## cubic AlCo<sub>3</sub> in Pm-3m
GGA-PBEsol results
density of states within about 0.2 eV of the Fermi level: 1.599 states/eV per atom
mean Fermi velocity: 1.572 10⁵ m/s
spin polarisation near the Fermi level: -76.39 %
largest spin moment on one atom: 1.288 μB
magnetocrystalline anisotropy (positive for an easy axis): 0.000 meV/atom
magnetocrystalline anisotropy per volume (positive for an easy axis): 0.000 MJ/m³